ZrCp(NMe2)3 adsorbed on bare β-Ga2O3(010), molecular adsorption, coverage 0.73 nm⁻² | r2SCAN+rVV10 (remark: the surface is metastable, as it has a lower form; a bond of the surface opens) | shortest bond from adsorbate Zr to surface O: 2.18 Å | shortest bond from adsorbate N to surface Ga: 1.89 Å | largest change in Zr-N bond length on adsorption: 0.361 Å | largest change in Zr-C bond length on adsorption: 0.081 Å | largest change in C-N bond length on adsorption: 0.046 Å